the reaction Ta(NH3)Br5* → TaBr5* + NH3* on N-terminated ε-TaN(10-11) / harmonic transition-state theory on optB88-vdW//rev-vdW-DF2 (remark: the same calculation in rev-vdW-DF2 missed its lab check on barriers; the path may rise further; only an estimate, as no saddle converged; a reactant or product has no intact minimum; further bonds break past the saddle) / log10 of the rate constant of the forward reaction in s⁻¹ at 200 °C 10.7 / log10 of the rate constant of the forward reaction in s⁻¹ at 300 °C 11.0 / log10 of the rate constant of the forward reaction in s⁻¹ at 400 °C 11.3
outward diffusion of C at the Al-terminated γ-TiAl(110) surface, indices of the four-atom cell, 1.5 C atoms/nm², from its most stable site 2.15 to 5 Å deep to that up to 2.15 Å deep / RPBE on rescaled rev-vdW-DF2 geometries (remark: not checked against measurements; a whole plane shifted sideways, so it may depend on the slab's size) / effective barrier for the overall process, ZPE not included 2.28 eV
amorphous oxide with a metal composition of In:Ga:Zn = 1:3:6, Zn atom (bonded to 4 O at 1.93 to 2.02 Å) (the lower in coupling of 2 such), quenched, defect-free, sample ID 7 / r2SCAN with semicore states (remark: such values missed their lab check; a learned potential made the glass) / C_Q(⁶⁷Zn) 10.4 MHz
clean (0001) surface of cobalt, Co atom (bonded to 7 C, and to 2 Co of the surface) of intact adsorbed CoCp(CO)2, coverage = 1.19/nm2 / PBEsol ΔSCF on r2SCAN+rVV10 geometries (remark: its lab check passed, but had no case like this; its calibration, in a metal, may not carry over; less sure for a transition metal in a compound) / BE(Co 2p3/2) relative to the Fermi edge with single-line experimental calibration 779.14 eV
monoclinic HfO<sub>2</sub>, defect pair of Hf-site Ta and O-site N, charge +1, spin 1/2, on the O site with 3 Hf at a mean 2.08 Å, about C1 symmetry, nucleus: Hf with 6 O at 2.05 to 2.24 Å and 1 N at 2.16 Å, 2.16 Å from the atom with the most spin / PBEsol on HSE06 geometries (remark: this charge is never the stable one) / net spin within the atom's Voronoi cell 0.003 electrons
amorphous gallium-zinc oxide (1:2 Ga:Zn), Zn atom (bonded to 3 O and 1 H; to 4 O without the defect; 1.73 Å from the defect) at an O vacancy with one H 2.1 Å away (charge +1; as H on metal; the missing O was bonded to 3 Ga; the metals nearest to the vacant site are Ga at 1.9 Å, Ga at 2.2 Å, Ga at 2.4 Å, Zn at 2.6 Å and Zn at 2.7 Å) / r²SCAN (remark: not checked against measurements; a learned potential made the glass; without the cell's charged background, about 0.2 eV higher per unit of positive charge; with the core hole its sign may differ) / Zn 1s XPS binding energy shift (initial-state approximation) referenced to the mean of all Zn sites in the defect-free film 0.39 eV / initial-state Zn 1s core-level binding energy shift relative to the same atom in the defect-free structure 0.57 eV
bimolecular gas-phase exchange TiH<sub>3</sub>Cl + AlH<sub>3</sub> → TiH<sub>4</sub> + AlH<sub>2</sub>Cl / collision-limit rate theory on PW6B95-D3(BJ)//ωB97X-D3(BJ) (remark: not checked against measurements; no saddle was found, and the real rate may be far lower; the pair may be trapped as a complex) / upper limit to log₁₀ k at 100 °C (high-pressure limit, k in cm³ molecule⁻¹ s⁻¹) -16.9 / upper limit to log₁₀ k at 200 °C (high-pressure limit, k in cm³ molecule⁻¹ s⁻¹) -15.2 / upper limit to log₁₀ k at 300 °C (high-pressure limit, k in cm³ molecule⁻¹ s⁻¹) -14.2 / upper limit to log₁₀ k at 400 °C (high-pressure limit, k in cm³ molecule⁻¹ s⁻¹) -13.4
GaSb(110) (clean surface), etch step *SbH2 + *SbH → *Sb + SbH3(g) (SbH3 forming from SbH2 and a neighbouring SbH; once the site has reacted with 3 HBr), computational cell spanning 1.58 nm² in the surface plane / RPBE//r2SCAN+rVV10 (remark: not checked against measurements; a better way to the gas may need less; includes a rearrangement after desorption; other bonds change too) / E<sub>des</sub> of the gaseous product -0.16 eV